Simulation summary

Formula, Space group, Case, experimental value, Method, Remark, Result
GeSe (germanium selenide), P63/mmc, -, -, PET-OMat-S (machine-learned potential), doubtful: it includes the strain energy of another functional's geometry, ΔE relative to R3m 64.89 meV/atom
B2 CoFe, Pm-3m, -, "ordered moment = 3 μB (CuZn type, for Fe, ordered state)", DFT-LDA, -, DOS within ~0.2 eV of EF 0.858 states/eV per atom; average vF 3.352 10⁵ m/s; spin polarisation of the electronic states near the Fermi level -61.12 %; highest spin moment of any atom 2.612 μ_B
Ga5AlP5As, Cm, -, -, PBE+D3(BJ), doubtful, electron effective mass 0.25 m_0
D8m pentatungsten trisilicide, -, +2% [001] uniaxial strain, "unstrained W5Si3 (I4/mcm): band gap = 0 eV (a metal, no gap)", DFT (PBE), -, calculated band gap Eg 0.00 eV
ScGaAlInO6, R3, +0.75% uniaxial strain along [0001], -, HSE06 hybrid DFT, -, calculated band gap Eg 5.05 eV
In2GaAlO6, Cm, "under biaxial strain of +2% in the (001) plane, other dimensions fixed", -, SevenNet-0 (machine-learned potential), -, strain energy 8.120 meV/atom; mean biaxial stress (tension positive) 5.055 GPa
GaAlN2, P-6m2, -, -, rSCAN, -, volume 10.5 Å³ per atom
Ag2NiV3O10, Pm, -, -, PBE+U, -, "unit cell dimension a 5.278 Å; cell length b 3.536 Å; lattice constant c 12.00 Å; ∠(a, c) of the conventional cell 93.30 degrees"
BaCaZr2O6, Pmm2, -, -, MACE-MPA-0 (machine-learned potential), -, bulk modulus B0 129 GPa
Fe3NiP4, Pm, -, -, DFT (PBEsol), -, DOS within ~0.2 eV of EF 0.393 states/eV per atom
TiWIrCu, P4mm, -, -, DFT (PBEsol), -, heat of formation -0.09 eV/atom
R8 Si, R-3, -1% biaxial strain in the (0001) plane, unstrained Si (α): band gap = 1.1 eV, r2SCAN meta-GGA, -, calculated band gap Eg 0.00 eV
wurtzite magnesium oxide, -, -, "MgO (Fm-3m): band gap = 7.7 eV (direct, optical)", r2SCAN meta-GGA, -, "calculated direct gap Eg,dir 4.229 eV"
La3Sc, Imm2, -2.4% uniaxial strain along [010], -, BLYP, -, average vF 1.961 10⁵ m/s; strain energy 3.297 meV/atom; applied uniaxial stress (σ > 0 for tension) -1.117 GPa
simple cubic Ge, Pm-3m, -, -, r2SCAN meta-GGA, -, DOS within ~0.4 eV of EF 0.449 states/eV per atom; highest Gamma-point phonon wavenumber of the calculated cell 138.7 cm^-1
Fe4Pd, Fmmm, with the lattice vectors of Fe4Ni, -, DFT (PBEsol), -, magnetic moment per atom 1.79 μ_B/atom